First-principles data

Calculations on a surface Hf atom (bonded to 6 O, and to F of the adsorbate; 1.9 Å below the adsorbate-free surface's top heavy atom) beside intact adsorbed hexafluorobutadiene on hydroxylated monoclinic HfO2 (-111) facet with 2.3 terminal OH and 2.3 μ-OH groups per nm² (coverage 0.76 per nm²) with r2SCAN+rVV10 (remark: a bond of the surface opens) yield a d_min(Hf–O) of 1.99 angstrom, a maximum Hf–O bond length of 2.26 angstrom and a surface–adsorbate Hf–F bond length of 2.52 angstrom. Calculations on the reaction WI2* → WI* + I* on W(110) with harmonic transition-state theory on optB88-vdW//rev-vdW-DF2 (remark: the same calculation in rev-vdW-DF2 missed its lab check on barriers; a bond is so stretched that an adsorbate may be little more than its pieces; the path may not begin at the reactant's pose) yield a log10 of the forward rate constant in s⁻¹ at 200 °C of 8.0, a log10 of the forward rate constant in s⁻¹ at 300 °C of 8.7 and a log10 of the forward rate constant in s⁻¹ at 400 °C of 9.3. With HSE06 on r2SCAN geometries, we obtain for an In atom (bonded to 6 O at 2.15 to 2.30 Å) in amorphous 4:1:1 indium-gallium-zinc oxide (defect-free, quenched sample 1) (remark: such values missed their lab check, which had only other elements; a learned potential made the glass) a C_Q(¹¹⁵In) of 166 MHz. Calculations on the elementary step W(CH3)2* + * → W(CH3)* + CH3* on tetragonal WSi2(112) with Si termination with RPBE//rev-vdW-DF2 (remark: no saddle, as the path falls straight to the products; the top lies below the separated reactants or products) yield an E_max(proposed path) − E(adsorbed reactant) of -0.23 eV.